First-principles data

Formula; Case; Method; Remark; Result
(1̄11)-oriented monoclinic HfO₂ after surface hydroxylation (2.3 × 10¹⁴ terminal and 2.3 × 10¹⁴ bridging OH groups/cm²); "Br atom (in Br2HHfO; bonded to Hf, and to Hf of the surface; one of 2 alike) of the adsorbed product of the step O-HfBr3* + H2O → O-HfBr2(OH)* + HBr (earlier: HfBr4 binds at O-H and loses Br as HBr), 0.76 nm⁻² coverage"; r2SCAN on r2SCAN+rVV10 geometries; the product may have lower forms; "Bader effective charge of bromine in the ground state -0.68 e; final-state Bader charge of Br, including the core-hole charge 0.06 e; core-hole-induced increase in the adsorbate's Bader electron count (overestimates CT) 0.23; max–min spread in initial-state Br 3d5/2 chemical shifts among like atoms 0.11 eV"
bare β-Si₃N₄ (0001) surface; Br atom (bonded to H, and to Si of the surface) of intact adsorbed HBr, 0.67 nm⁻² coverage; r2SCAN on r2SCAN+rVV10 geometries; "the surface is metastable, as it has a lower form; at best metastable, as a reacted form is lower"; "Bader effective charge of bromine in the ground state -0.07 e; final-state Bader charge of Br, including the core-hole charge 0.37 e; core-hole-induced increase in the adsorbate's Bader electron count (overestimates CT) 0.29"
a-SiO₂ (4.1 OH/nm²); "Br atom (in Br2Hf; bonded to Hf; one of 2 alike) of the adsorbed product of the step O-H* + O-HfBr3* → (O)2HfBr2* + HBr (earlier: HfBr4 binds at O-H and loses Br as HBr), 0.69 nm⁻² coverage"; r2SCAN on r2SCAN+rVV10 geometries; "one small patch, and a learned potential made the glass; the surface is metastable, as it has a lower form; the product may have lower forms"; "Bader effective charge of bromine in the ground state -0.58 e; final-state Bader charge of Br, including the core-hole charge 0.15 e; core-hole-induced increase in the adsorbate's Bader electron count (overestimates CT) 0.17; max–min spread in initial-state Br 3d5/2 chemical shifts among like atoms 0.15 eV"
clean Cu(111); "Br atom (bonded to Ti, and to Cu of the surface; one of 2 alike) of intact adsorbed TiBr4, 1.14 nm⁻² coverage"; r2SCAN on r2SCAN+rVV10 geometries; -; "Bader effective charge of bromine in the ground state -0.53 e; final-state Bader charge of Br, including the core-hole charge 0.00 e; core-hole-induced increase in the adsorbate's Bader electron count (overestimates CT) 0.67"